1. clean p(2×2)-reconstructed Si₀.₅Ge₀.₅(100) surface with asymmetric dimers, surface Si atom (bonded to Si and 2 Ge, and to N of the adsorbate; 0.4 Å below the adsorbate-free surface's top heavy atom) beside reacted trisilylamine (split into SiH3 (on Ge) and H6NSi2 (on Si)), coverage 0.82 per nm²: r²SCAN ΔSCF on r²SCAN+rVV10 geometries (remark: its lab check passed, but had no case like this; one random arrangement of the alloy; other products may be lower) EB(Si 2p3/2) (adsorbate-free surface E_vac = 0, calibrated to one experimental line) 104.82 eV, Si 2p3/2 binding energy shift relative to the substrate peak 0.61 eV, initial-state contribution to the substrate-referenced silicon 2p3/2 binding-energy shift 0.35 eV, relaxation contribution to the Si 2p3/2 chemical shift with respect to the substrate peak 0.26 eV
2. pristine C54 TiSi₂(001), surface Si atom (bonded to Si and 4 Ti, and to Zr of the adsorbate; level with the adsorbate-free surface's top heavy atom; one of 2 alike) beside reacted ZrCp(NMe2)3 (split into C9H17N2Zr (on Si and Ti) and C2H6N (on Ti)), coverage 0.64 per nm²: PBEsol ΔSCF on r²SCAN+rVV10 geometries (remark: its lab check passed, but had no case like this; the thin slab distorts; the surface is metastable, as it has a lower form; other products may be lower) Si 2p3/2 binding energy (referenced to the Fermi level, calibrated to one measured line) 99.22 eV, Si 2p3/2 binding energy shift relative to the substrate peak 0.06 eV
3. clean (-111) face of ZrO₂ in the monoclinic phase, Si atom (bonded to H and 3 N, and to O of the surface) of intact adsorbed SiH(NMe2)3, coverage 0.75 per nm²: PBEsol ΔSCF on r²SCAN+rVV10 geometries (remark: its lab check passed, but had no case like this) EB(Si 2p3/2) (adsorbate-free surface E_vac = 0, calibrated to one experimental line) 105.84 eV
4. F/a-HfO₂ at 6.7 F atoms nm⁻², Si atom (bonded to 4 F, and to O of the surface) of intact adsorbed SiF4, coverage 0.84 per nm²: HSE06 ΔSCF on r²SCAN+rVV10 geometries (remark: its lab check passed, but had no case like this; one small patch, and a learned potential made the glass; the surface is metastable, as it has a lower form; a bond of the surface opens) EB(Si 2p3/2) (adsorbate-free surface E_vac = 0, calibrated to one experimental line) 109.55 eV